Computed values

SrRh2SiGe (I4mm); DFT-HSE06; density of electronic states g(E) within roughly 0.2 eV on either side of the Fermi level: 0.227 states/eV per atom
CaCuAsF (P4/nmm), on the lattice of SrCuAsF; HSEsol; density of electronic states g(E) within roughly 0.2 eV on either side of the Fermi level: 0.332 states/eV per atom
Sc2Ir3Pb2 (R3m), on the lattice of Sc2Ir3Sn2; DFT-r2SCAN; density of electronic states g(E) within roughly 0.2 eV on either side of the Fermi level: 0.308 states/eV per atom
Ti2Cr (I4/mmm), +3% biaxial strain in the (001) plane, other dimensions held; LDA (VWN); density of electronic states g(E) within roughly 0.2 eV on either side of the Fermi level: 1.846 states/eV per atom; mean Fermi speed: 2.220 10⁵ m/s
Ba4Pd2Au (R-3m); r2SCAN-L; density of electronic states g(E) within roughly 0.2 eV on either side of the Fermi level: 0.595 states/eV per atom
Ta3Hg (Pm-3n); DFT (LDA) (remark: doubtful); density of electronic states g(E) within roughly 0.2 eV on either side of the Fermi level: 1.518 states/eV per atom
CSe2 (P-3m1); LAK; density of electronic states g(E) within roughly 0.2 eV on either side of the Fermi level: 0.571 states/eV per atom; mean Fermi speed: 6.175 10⁵ m/s
WC (P4/nmm); DFT-r2SCAN; density of electronic states g(E) within roughly 0.2 eV on either side of the Fermi level: 0.454 states/eV per atom; mean Fermi speed: 7.364 10⁵ m/s
delta-AuSn (P63/mmc); MVS; density of electronic states g(E) within roughly 0.2 eV on either side of the Fermi level: 0.321 states/eV per atom; mean Fermi speed: 12.20 10⁵ m/s
AgAl2S4 (P-42m); DFT-r2SCAN; density of electronic states g(E) within roughly 0.2 eV on either side of the Fermi level: 0.607 states/eV per atom
NiCo6Ag (P4/mmm), at 3 GPa; DFT-PBEsol; density of electronic states g(E) within roughly 0.2 eV on either side of the Fermi level: 1.152 states/eV per atom; spin polarisation near the Fermi level: -74.03 %; largest local magnetic moment (spin contribution): 1.705 μ_B
MgAlB4 (P6/mmm); r2SCAN+D3(BJ); density of electronic states g(E) within roughly 0.2 eV on either side of the Fermi level: 0.104 states/eV per atom
NbMo3Co3 (P-6m2); AM05; density of electronic states g(E) within roughly 0.2 eV on either side of the Fermi level: 1.001 states/eV per atom
LaIrAl (P-62m); HSEsol; density of electronic states g(E) within roughly 0.2 eV on either side of the Fermi level: 0.530 states/eV per atom
Al3MoC4 (R-3m), on the lattice of Ti3MoC4; DFT-r2SCAN; density of electronic states g(E) within roughly 0.2 eV on either side of the Fermi level: 0.375 states/eV per atom; G_Hill: 81.34 GPa; Young's modulus E in the Hill approximation: 213.6 GPa; elastic stiffness constant C11: 330.7 GPa; elastic stiffness constant C12: 132.6 GPa; elastic stiffness constant C13: 96.36 GPa
RuNi2Pt2Pd (P4/mmm), -1% biaxial strain in the (001) plane; DFT-HSE06; density of electronic states g(E) within roughly 0.2 eV on either side of the Fermi level: 0.487 states/eV per atom; spin polarisation near the Fermi level: -16.27 %; largest local magnetic moment (spin contribution): 1.230 μ_B
W2Ru5Ni (Amm2); r2SCAN+SOC; density of electronic states g(E) within roughly 0.2 eV on either side of the Fermi level: 0.638 states/eV per atom
CoPtNiSi3 (Pmm2), -3.6% uniaxial strain along [100]; r2SCAN+rVV10; density of electronic states g(E) within roughly 0.2 eV on either side of the Fermi level: 0.517 states/eV per atom; energy difference ΔE with respect to the unstrained lattice: 1.626 meV atom⁻¹; uniaxial normal stress (compression negative): -0.468 GPa
TiS2 (titanium disulphide) (P63/mmc); v2-sregTM; density of electronic states g(E) within roughly 0.2 eV on either side of the Fermi level: 0.304 states/eV per atom
Sc4SbTe3 (Pmm2); DFT-r2SCAN; density of electronic states g(E) within roughly 0.2 eV on either side of the Fermi level: 0.571 states/eV per atom; G_Hill: 40.14 GPa; Young's modulus E in the Hill approximation: 100.4 GPa; Poisson's ratio from the Hill-averaged bulk and shear moduli: 0.251; longitudinal sound speed in the polycrystalline material: 4.685 km/s; polycrystalline shear wave velocity: 2.703 km/s
VCu3 (P63/mmc); HISS (remark: not the ground state); density of electronic states g(E) within roughly 0.2 eV on either side of the Fermi level: 0.254 states/eV per atom; spin polarisation near the Fermi level: -15.75 %; G_Hill: 45.73 GPa; Young's modulus E in the Hill approximation: 120.4 GPa; elastic stiffness constant C11: 183.1 GPa; elastic stiffness constant C12: 98.86 GPa
Ta2Cr3C2N3 (P3m1); DFT-PBEsol; density of electronic states g(E) within roughly 0.2 eV on either side of the Fermi level: 0.235 states/eV per atom
TiGa2 (Cmmm), -2.4% uniaxial strain along [010]; AM05; density of electronic states g(E) within roughly 0.2 eV on either side of the Fermi level: 0.378 states/eV per atom
GaBSb2 (R3m); DFT-PBEsol; density of electronic states g(E) within roughly 0.2 eV on either side of the Fermi level: 0.099 states/eV per atom; G_Hill: 40.94 GPa; Young's modulus E in the Hill approximation: 102.4 GPa; elastic stiffness constant C11: 120.5 GPa; elastic stiffness constant C12: 38.39 GPa; elastic stiffness constant C13: 35.30 GPa
Hf3Zr3RuSb2 (P-62m); TPSS; density of electronic states g(E) within roughly 0.2 eV on either side of the Fermi level: 0.931 states/eV per atom
Ta4Nb5 (I4/mmm); SG4; density of electronic states g(E) within roughly 0.2 eV on either side of the Fermi level: 1.363 states/eV per atom
Ti2Pt3Rh3 (R-3m); WC; density of electronic states g(E) within roughly 0.2 eV on either side of the Fermi level: 0.594 states/eV per atom
Zn2Hg2S3Te (Pmmm); DFT-HSE06; density of electronic states g(E) within roughly 0.2 eV on either side of the Fermi level: 0.162 states/eV per atom
TiAg2Al (P4/mmm); DFT-PBEsol; density of electronic states g(E) within roughly 0.2 eV on either side of the Fermi level: 0.653 states/eV per atom; mean Fermi speed: 4.766 10⁵ m/s; spin polarisation near the Fermi level: 0.29 %; largest local magnetic moment (spin contribution): 0.787 μ_B
rock salt yttrium monoantimonide, on the lattice of USb; r2SCAN-L; density of electronic states g(E) within roughly 0.2 eV on either side of the Fermi level: 0.104 states/eV per atom
Ag3Cu2NiSn2 (R3m), at 16 GPa; DFT-r2SCAN; density of electronic states g(E) within roughly 0.2 eV on either side of the Fermi level: 0.281 states/eV per atom
PtAg3 (Pm-3m), +2.4% shear strain between [001] and [110]; r2SCAN-L; density of electronic states g(E) within roughly 0.2 eV on either side of the Fermi level: 0.257 states/eV per atom; mean Fermi speed: 9.331 10⁵ m/s; energy difference ΔE with respect to the unstrained lattice: 1.376 meV atom⁻¹; shearing stress: 1.184 GPa